According to r2SCAN on HSE06 geometries, an Os atom occupying a Zr lattice site (OsZr) in monoclinic ZrO2 (charge -3, spin 1/2, about C1 symmetry, nucleus: Os with 4 O at 1.97 to 2.09 Å and 1 Zr at 2.64 Å, part of the defect and with the most spin) (remark: transition-metal guests' couplings missed their lab check; this charge is never the stable one; the orbital term is left out, and may be large; the isotropic part lacks core polarization; in a test radical the isotropic part was over 25% off the all-electron value) has an Os-189 anisotropic HFCC b (A∥ = a + 2b) of -59.7 MHz.